Computed values

| compound | functional | TS N···H distance (bond cleavage) [angstrom] | H-O separation at the saddle point for the nascent bond [angstrom] | absolute value of the transition-state imaginary frequency, frozen slab [cm⁻¹] | net Bader charge of the adsorbate at the transition state [e] | ZPE(TS) − ZPE(reactant state) [eV] |
|---|---|---|---|---|---|---|
| elementary step MoO(NH₃)* → Mo(NH₂)(OH)* on β-Mo₂N(001) with Mo/N termination | rev-vdW-DF2 | 1.45 | 1.15 | 1096 | -0.28 | -0.16 |